First-principles data

1. KVO3·H2O (#62): r2SCAN meta-GGA formation energy -1.97 eV/atom
2. PbSiO4 (#63): r2SCAN+rVV10 formation energy -1.94 eV/atom
3. yttrium magnesium indium oxide (Y10Mg11In12O44) (#2): r2SCAN meta-GGA formation energy -2.78 eV/atom
4. barium osmium hydride (Ba2OsH6) (#225): r2SCAN meta-GGA formation energy -0.65 eV/atom
5. LuRhPo (#216): r2SCAN+rVV10 formation energy -0.95 eV/atom
6. zinc phosphorus trisulfide (Zn2P2S6) (#12): optB86b-vdW formation energy -0.45 eV/atom
7. hafnium nitride chloride (HfNCl) (#129): r2SCAN+D4 formation energy -2.06 eV/atom
8. rubidium sodium lithium antimonide (RbNa3Li2Sb2) (#166): r2SCAN+rVV10 formation energy -0.57 eV/atom
9. ThNiZnGe2 (I-4m2): r2SCAN meta-GGA formation energy -0.55 eV/atom
10. zirconium gallium hydride (Zr3Ga9H) (#164): r2SCAN meta-GGA formation energy -0.35 eV/atom
11. LiPbOBr (#129): HSE06+D3 formation energy -1.33 eV/atom
12. Pb3ZnTiGe4O14 (#5): r2SCAN meta-GGA formation energy -1.87 eV/atom
13. barium niobium oxide (Ba5Nb2O10) (#20): r2SCAN meta-GGA formation energy -3.10 eV/atom
14. potassium molybdate (K2MoO4) (#12): r2SCAN meta-GGA formation energy -2.28 eV/atom; vs observed: formation enthalpy -1498.7 kJ/mol (298 K)
15. YTiNbO6 (Cm): r2SCAN meta-GGA formation energy -3.39 eV/atom
16. Ca-Cu compound CaCu5 (#191): r2SCAN meta-GGA formation energy -0.12 eV/atom